Simulation summary

r²SCAN+rVV10 run on hydroxylated rutile SnO2(110), with 4.7 terminal OH and 4.7 bridging OH per nm², reaction OH* + tBuOH → OtBu* + H2O (surface group's replacement), 1.29 nm² cell (remark: not checked against measurements; sensitive to the slab's thickness) finished: reaction energy from separated reactants to separated products = 0.09 eV
rev-vdW-DF2 run on Si2H6* → SiH3SiH2* + H* on Ir(211) with 1.6 hfac ligands per nm² preadsorbed, 1.82 nm² cell, hfac: hexafluoroacetylacetonate (remark: not checked against measurements; it may split as it lands; a bond is so stretched that an adsorbate may be little more than its pieces) finished: reaction energy at infinite separation of the adsorbed species = -2.63 eV
rev-vdW-DF2 run on CH3CH2I* → CH2CH2I* + H* on Rh(111) precovered with 5.0 I/nm², A = 1.01 nm² (remark: not checked against measurements; an adsorbed state may be short-lived) finished: reaction energy at infinite separation of the adsorbed species = 0.61 eV
r²SCAN+rVV10//rev-vdW-DF2 run on the reaction CF2C(O)CHC(CF)O* → CC(O)CHC(CF2)O* + F* on Al/Cu-terminated θ-CuAl2(101) (remark: not checked against measurements) finished: reaction energy at infinite separation of the adsorbed species = -2.35 eV
RPBE//rev-vdW-DF2 run on SiHF* → SiH* + F* on Si/Ti-terminated Ti5Si3(0001) (remark: not checked against measurements; the program warned about an electronic state) finished: reaction energy at infinite separation of the adsorbed species = -0.76 eV
optB88-vdW//rev-vdW-DF2 run on reaction AlCl* → Al* + Cl* on Al/Cu-terminated η2-CuAl(001) (axes b < c < a) (remark: this method puts whole depositions too far uphill) finished: reaction energy at infinite separation of the adsorbed species = -0.15 eV
rev-vdW-DF2 run on fragmentation SiH3SiHSiH3(a) → SiH3SiH(a) + SiH3(a) on (210)-oriented TiSi with silicon termination (axis convention b < c < a) (remark: not checked against measurements; an adsorbate has partly split) finished: reaction energy at infinite separation of the adsorbed species = 0.22 eV
rev-vdW-DF2 run on AlH3(ads) → AlH2(ads) + H(ads) on Al-terminated Ni2Al3(10-11) (remark: this method puts whole depositions too far uphill) finished: reaction energy at infinite separation of the adsorbed species = 0.01 eV
r²SCAN+rVV10//rev-vdW-DF2 run on reaction TiBr* → Ti* + Br* on Si/Ti-terminated C54-TiSi2(131) (axes a < b < c) (remark: this method puts whole depositions too far uphill) finished: reaction energy at infinite separation of the adsorbed species = 0.69 eV
rev-vdW-DF2//r²SCAN+rVV10 run on silicon (100)-(2×1) with a single hydrogen on each dimer atom, etch step (*Si)2(*SiH)SiF + F(g) → (*Si)(*SiH)SiF2 + *Si• (F• breaking the Si-Si back bond), cell area 1.18 nm² (remark: not checked against measurements) finished: ΔE from the separated reactants to the product = -3.86 eV
RPBE//rev-vdW-DF2 run on the reaction cyclo[CH2CH2CH2CH2CH2]* → cyclo[CH2CH2CH2CH2CH]* + H* on Al-terminated D023-ZrAl3(110) (remark: not checked against measurements) finished: reaction energy at infinite separation of the adsorbed species = 0.44 eV
r²SCAN+rVV10//rev-vdW-DF2 run on dissociation of adsorbed Si2H6 into adsorbed SiH3SiH2 and H on CH2CHCH2-precovered Ni/Si-terminated NiSi(111) (1.7 CH2CHCH2/nm²), A = 1.16 nm² (remark: not checked against measurements; an adsorbed state may be short-lived; it may split as it lands) finished: reaction energy at infinite separation of the adsorbed species = -1.50 eV
rev-vdW-DF2 run on elementary step CH3OH* ⟶ CH3O* + H* on a Ru(0001) surface precovered with trimethylenemethane, C(CH2)3, at 2.9 nm⁻², 1.02 nm² cell, tmm: trimethylenemethane (remark: not checked against measurements) finished: reaction energy at infinite separation of the adsorbed species = -0.51 eV
rev-vdW-DF2 run on Mo(NH2)(PF3)4* → Mo(NH)(PF3)4* + H* on the Mo/N-terminated β-Mo2N(001) surface (remark: this method puts whole depositions too far uphill; a bond is so stretched that an adsorbate may be little more than its pieces) finished: reaction energy at infinite separation of the adsorbed species = -0.08 eV
RPBE//rev-vdW-DF2 run on the reaction SiH3CH3* → CH3* + SiH3* on Ru/Si-terminated CsCl-type RuSi(110) precovered with 8.2 CH3 per nm², 0.97 nm² cell (remark: not checked against measurements; the surface itself rearranges; the layer rearranges into a higher form than its reference, and a lower one may exist) finished: reaction energy at infinite separation of the adsorbed species = 1.56 eV
optB88-vdW//rev-vdW-DF2 run on reaction AlH(N(CH3)2)2* → Al(N(CH3)2)2* + H* on Al-terminated NiAl(100) (remark: this method puts whole depositions too far uphill) finished: reaction energy at infinite separation of the adsorbed species = 0.16 eV
rev-vdW-DF2 on r²SCAN+rVV10 geometries run on glassy InGaZnO4, reaction Ga-O + H2O → Ga-OH + H-O of one molecule with one Ga-O bond, at a typical 1.87 Å Ga–O bond (attacked Ga with CN = 5 to O, leaving O bound to 1 Ga + 2 Zn + 1 In, angles 103°, 106° and 131° to the bond) (remark: the same calculation in r2SCAN+rVV10 missed its lab check on reaction energies; a learned potential made the glass; other bonds change too; the search is unsure in glasses with a metal; the attacked bond doesn't fully break) finished: energy of the product minus that of the free molecule plus the empty glass = 0.41 eV
r²SCAN+rVV10 run on amorphous SiO2 with 4.1 × 10¹⁴ Si-CH3 groups/cm², etch step (*O)2Si(CH3)2 + HF(g) + NH3(g) → (*O)SiF(CH3)2 + *OH + NH3(g) (HF breaking the Si-O back bond, with NH3 as the proton's relay), 1.45 nm² slab cell, reaction at the Si with starting bonds of 1.64 and 1.65 Å to O and 1.84 and 1.85 Å to C, of which the 1.64 Å one is cleaved (remark: not checked against measurements; may include the release of crowding strain; one patch of a glass that a learned potential made; one site of one small amorphous model) finished: reaction energy from separated reactants to separated products = -0.49 eV, E(adsorbed products) − E(separated reactants) = -1.16 eV
RPBE//rev-vdW-DF2 run on C2H6(ads) → C2H5(ads) + H(ads) on Si-terminated Mo5Si3(110) (remark: not checked against measurements) finished: reaction energy at infinite separation of the adsorbed species = -0.05 eV
HSE06-D3(BJ)//r²SCAN+rVV10 run on (110)-oriented GaSb with a clean surface, etch step *Ga + *SbH2 + HF(g) → *Ga-F + SbH3(g) (HF turning SbH2 into SbH3; once the site has reacted with 2 HF), cell area 1.58 nm² (remark: not checked against measurements; other bonds change too; the reference surface relaxed to a lower form) finished: E_rxn at the best site found, isolated reactants to isolated products = 0.56 eV
optB88-vdW//rev-vdW-DF2 run on surface reaction CH3CH2OH_ads → CH3CH2O_ads + H_ads on Mo(110) with 3.6 × 10¹⁴ cm⁻² of preadsorbed PF3, A = 1.12 nm² (remark: not checked against measurements) finished: reaction energy at infinite separation of the adsorbed species = -1.33 eV
rev-vdW-DF2 run on reaction HfHCp(NH)* → HfH(NH)* + (Cp)* on Hf/N-terminated HfN(100) (remark: this method puts whole depositions too far uphill) finished: reaction energy at infinite separation of the adsorbed species = 1.02 eV
rev-vdW-DF2 run on elementary step CH3CCCCH2* → CH3CC* + CH2C* on RhAl(110) (Al/Rh termination) precovered with 4.9 AlCl per nm², A = 1.01 nm² (remark: not checked against measurements; an adsorbed state may be short-lived) finished: reaction energy at infinite separation of the adsorbed species = 0.11 eV
RPBE//r²SCAN+rVV10 run on beta-Si3N4 (0001) surface bearing 6.0 NH2 and 6.0 NH per nm², etch step (*N)2SiF2 + HCl(g) → (*N)SiClF2 + *NH (HCl breaking the Si-N back bond; once the site has reacted with 1 HF; the site also has a dative bond to *NH2), cell area 1.50 nm² (remark: not checked against measurements) finished: ΔE from the separated reactants to the product = 0.71 eV
optB88-vdW//rev-vdW-DF2 run on SiF2* → SiF* + F* on Pt(111) (remark: not checked against measurements) finished: reaction energy at infinite separation of the adsorbed species = 1.72 eV
r²SCAN+rVV10 run on amorphous ZnSnO3, reaction Sn-O + NH3 → Sn-NH2 + H-O of one molecule with one Sn-O bond, at one 2.03 Å bond picked as typical, with the attacked Sn bonded to 6 O, and the leaving O to 1 Zn and 2 Sn at angles of 106° and 128° to the bond (remark: this method missed its lab check on reaction energies; a learned potential made the glass; other bonds change too; the search is unsure in glasses with a metal; the energy may include a settling of the glass) finished: energy of the product minus that of the free molecule plus the empty glass = 2.03 eV
r²SCAN+rVV10 run on germanium (100)-(2×1) with a single chlorine on each dimer atom, etch step (*Ge)2(*GeCl)GeCl + F(g) → (*Ge)2GeClF + *GeCl• (F• breaking the Ge-Ge dimer bond), cell area 1.28 nm² (remark: not checked against measurements) finished: ΔE from the separated reactants to the product = -3.04 eV, reaction energy relative to the separated reactants, at the most favorable site found = -3.31 eV
rev-vdW-DF2 run on elementary step *SiI2CH3 → *SiICH3 + *I on tetragonal-phase MoSi2(110) with mixed Mo/Si termination (remark: not checked against measurements) finished: reaction energy at infinite separation of the adsorbed species = 0.20 eV
PBE0-D3(BJ) on r²SCAN+rVV10 geometries run on amorphous GeSe, reaction Ge-Ge + H2O → Ge-OH + H-Ge of one molecule with one Ge-Ge bond, mean over 3 typical bonds (remark: the same calculation in r2SCAN+rVV10 missed its lab check on reaction energies; a learned potential made the glass; many such bonds gave no path; at some sites the attacked bond doesn't fully break; at some sites it includes a lasting rearrangement of the glass) finished: energy of the product minus that of the free molecule plus the empty glass = 0.93 eV
RPBE//rev-vdW-DF2 run on surface step H2* → 2 H* over mixed Al/Ir-terminated IrAl(110) carrying 8.8 CH3 per nm², A = 1.02 nm² (remark: not checked against measurements) finished: reaction energy at infinite separation of the adsorbed species = -0.36 eV
r²SCAN+rVV10//rev-vdW-DF2 run on the reaction SiH2I2* → SiH2I* + I* on Si-terminated TaSi2(10-12) precovered with 6.5 I per nm², 1.53 nm² cell (remark: not checked against measurements; the surface itself rearranges; an adsorbed state may be short-lived; it may split as it lands; the layer rearranges into a higher form than its reference, and a lower one may exist; the search may have missed a lower arrangement of the layer) finished: reaction energy at infinite separation of the adsorbed species = 1.55 eV
HSE06-D3(BJ)//r²SCAN+rVV10 run on otherwise H-covered diamond(111), reaction Br* + H* → HBr(g) (recombinative desorption) at two neighbouring top atoms (C-Br and C-H), 0.88 nm² cell (remark: not checked against measurements; a structure isn't fully relaxed) finished: energy of reaction including desorption of the gaseous product = 3.80 eV